Compound, Symmetry, Method, Result
Co1 La2 Na1 O6, P21/c, r2SCAN+U, average Bader volume of Na 6.6 Å³; average Bader volume of La 17.9 Å³; average Bader volume of Co 6.3 Å³; average Bader volume of O 12.6 Å³
Ga1 Ge1 K1 Te3, Cmcm, r2SCAN+rVV10, average Bader volume of K 22.5 Å³; average Bader volume of Ga 17.1 Å³; average Bader volume of Ge 19.4 Å³; average Bader volume of Te 42.6 Å³
CsCeFeSe3, Cmcm, r2SCAN+rVV10, average Bader volume of Cs 38.4 Å³; average Bader volume of Ce 20.3 Å³; average Bader volume of Fe 14.6 Å³; average Bader volume of Se 37.6 Å³
Ag1 Ba1 Ge3 Sr1, Fmmm, r2SCAN, average Bader volume of Ba 27.7 Å³; average Bader volume of Sr 20.9 Å³; average Bader volume of Ag 26.4 Å³; average Bader volume of Ge 28.4 Å³
Ba2 Ga1 Pd6 Sb1, R-3m, r2SCAN, average Bader volume of Ba 28.0 Å³; average Bader volume of Pd 23.3 Å³; average Bader volume of Ga 15.4 Å³; average Bader volume of Sb 23.0 Å³
Al1 Cu1 F6 Rb1, Pnma, r2SCAN+U, average Bader volume of Rb 26.0 Å³; average Bader volume of Cu 8.8 Å³; average Bader volume of Al 3.0 Å³; average Bader volume of F 13.6 Å³
Nb2WFe, P4/mmm, r2SCAN, average Bader volume of Nb 14.7 Å³; average Bader volume of W 19.1 Å³; average Bader volume of Fe 15.1 Å³
Mn2 Zr1, P63/mmc, r2SCAN, average Bader volume of Zr 16.2 Å³; average Bader volume of Mn 16.8 Å³
Bi1 Mg3 Pt12, P4/mmm, r2SCAN, average Bader volume of Mg 4.9 Å³; average Bader volume of Pt 18.4 Å³; average Bader volume of Bi 16.4 Å³
Co4 Zn3, I4/mmm, r2SCAN, average Bader volume of Co 11.4 Å³; average Bader volume of Zn 12.5 Å³
layered perovskite praseodymium titanate, -, r2SCAN, average Bader volume of Pr 16.5 Å³; average Bader volume of Ti 7.0 Å³; average Bader volume of O 13.1 Å³
In4 Pd1 Pt1 Y2, Amm2, r2SCAN, average Bader volume of Y 16.8 Å³; average Bader volume of Pd 23.5 Å³; average Bader volume of Pt 26.8 Å³; average Bader volume of In 23.0 Å³